Computed values

We ran r2SCAN-D4//PBE0-D3(BJ) on the gas-phase reaction SiMeCl3 + NH3 → SiMeCl2(NH2) + HCl (remark: not checked against measurements; the barrier from the reactants' complex may be much higher) and found that its enthalpy of activation, ΔH‡, at T = 298 K for a single step, with separated reactants as the zero of enthalpy is 50.5 kJ mol⁻¹.